formula, functional, shear modulus of a randomly oriented polycrystal [GPa], isotropic Young's modulus [GPa], isotropic Poisson's ratio, second-order elastic constant C11 [GPa], second-order elastic constant C12 [GPa], second-order elastic constant C13 [GPa]
β-B₂HfO₅, revTPSS, 143, 355, 0.244, 401, 144, 108